Calculated properties

With r²SCAN+rVV10, we obtain for tricarbonyl(cycloheptatriene)molybdenum adsorbed on a full inhibitor layer of aniline (bound by aniline → C6H6N* + ½ H2; 4.5 per nm²) on bare TiN(100) (1.78 nm² cell) a shortest C–H distance between the molecule and an inhibitor (C in the molecule, H in the inhibitor) of 2.64 Å, a height of the precursor Mo atom above the topmost heavy atom of the undisturbed layer of 3.8 Å and a net molecular charge in the adsorbed state (Bader partitioning) of -0.02 e.